DFT results

compound  space group  theory  remark  result  experiment
Pd5GeSb  P63  r2SCAN+rVV10  with most of the surface rearranged  Wulff-averaged surface energy 1.53 J m⁻²; percentage of total facet area from the dominant form in the equilibrium morphology 22 %; flatness of the Wulff construction 1; elongation of the Wulff shape 1.01; ECS sphericity 0.98; E_form (5 nm NP) -0.273 eV atom⁻¹  -
tantalum metal  Im3̄m  r2SCAN  -  Wulff-averaged surface energy 2.66 J m⁻²; percentage of total facet area from the dominant form in the equilibrium morphology 55.4 %; flatness of the Wulff construction 1; elongation of the Wulff shape 1; ECS sphericity 0.97; E_form (5 nm NP) 0.372 eV atom⁻¹  mean surface energy = 2.5 J/m² (solid at melting point)
AuTi₅N₄  P6₃/mmc  r2SCAN  -  Wulff-averaged surface energy 1.97 J m⁻²; flatness of the Wulff construction 1.04; elongation of the Wulff shape 1; ECS sphericity 0.93; E_form (5 nm NP) -1.473 eV atom⁻¹  -
Ga₄GeSb₂Te  I4̄  r2SCAN+rVV10  -  Wulff-averaged surface energy 0.74 J m⁻²; flatness of the Wulff construction 1; elongation of the Wulff shape 1.032; ECS sphericity 0.94; E_form (5 nm NP) -0.051 eV atom⁻¹  -
Ti₅VC₃  C2/m  r2SCAN  -  Wulff-averaged surface energy 2.06 J m⁻²; percentage of total facet area from the dominant form in the equilibrium morphology 35.9 %; flatness of the Wulff construction 1.36; elongation of the Wulff shape 1.01; ECS sphericity 0.88; E_form (5 nm NP) -0.452 eV atom⁻¹  -
chalcopyrite lithium aluminum ditelluride  -  optB86b-vdW  -  Wulff-averaged surface energy 0.50 J m⁻²; percentage of total facet area from the dominant form in the equilibrium morphology 40 %; flatness of the Wulff construction 1; elongation of the Wulff shape 1.116; ECS sphericity 0.93; E_form (5 nm NP) -0.586 eV atom⁻¹  -
YCuIn₂  Cmcm  r2SCAN+rVV10  -  Wulff-averaged surface energy 1.142 J m⁻²; percentage of total facet area from the dominant form in the equilibrium morphology 23 %; flatness of the Wulff construction 1.09; elongation of the Wulff shape 1.1; ECS sphericity 0.95; E_form (5 nm NP) -0.262 eV atom⁻¹  -
CsPr(CO₃)₂  C2/c  r2SCAN+rVV10  -  Wulff-averaged surface energy 0.51 J m⁻²; percentage of total facet area from the dominant form in the equilibrium morphology 34 %; flatness of the Wulff construction 1.32; elongation of the Wulff shape 1.03; ECS sphericity 0.89; E_form (5 nm NP) -2.252 eV atom⁻¹  -